Calculated properties

We ran r2SCAN+rVV10 on CF2 on an a-SiO2 slab with a surface density of 4.1 F per nm² (coverage 0.69 per nm², intact) (remark: not checked against measurements; one small patch, and a learned potential made the glass; the surface is metastable, as it has a lower form; at best metastable, as a reacted form is lower in r2SCAN+rVV10) and found that its adsorption energy (negative if bound) is -0.32 eV.